DFT results

## the reaction Rh(CH2CHCHCH2)(Cp)* → Rh(CH2CHCCH2)(Cp)* + H* on Rh(111) precovered with 10.2 O per nm², 1.57 nm² cell
harmonic transition-state theory on RPBE//rev-vdW-DF2 results
remark: an adsorbate's ring lies on the surface, and has nearly left its metal; may be too fast, as any rise to the separated fragments isn't counted; the reactant is unbound in this method, so this means little
log₁₀ of the forward rate constant kf (s⁻¹) at 200 °C: 13.0
log₁₀ of the forward rate constant kf (s⁻¹) at 300 °C: 13.1
log₁₀ of the forward rate constant kf (s⁻¹) at 400 °C: 13.1

## IrH(PF₃)₄* → Ir(PF₃)₄* + H* on Ir(111) precovered with 5.6 NH/nm², surface cell area 1.61 nm²
harmonic transition-state theory on rev-vdW-DF2 results
remark: this method missed its lab check on clean surfaces' barriers; the layer has a lower arrangement that the search missed; the search may have missed a lower arrangement of the layer; may be too fast, as any rise to the separated fragments isn't counted
log₁₀ of the forward rate constant kf (s⁻¹) at 200 °C: 8.2
log₁₀ of the forward rate constant kf (s⁻¹) at 300 °C: 9.0
log₁₀ of the forward rate constant kf (s⁻¹) at 400 °C: 9.6
log10 of the reactive sticking probability at 300 °C, assuming no blocking by the layer: -2.6

## H₂(a) → 2 H(a) over Ru(101̄5) predosed with H to 14.8 atoms/nm², surface cell area 1.35 nm²
harmonic transition-state theory on RPBE//rev-vdW-DF2 results
remark: an adsorbed state may be short-lived; it may split as it lands; the layer has a lower arrangement that the search missed
log₁₀ of the forward rate constant kf (s⁻¹) at 200 °C: 13.0
log₁₀ of the forward rate constant kf (s⁻¹) at 300 °C: 13.0
log₁₀ of the forward rate constant kf (s⁻¹) at 400 °C: 13.0